Computed values

1. K2ThSnS4 (P2/m): r²SCAN+SOC E$_{f}$ -1.60 eV per atom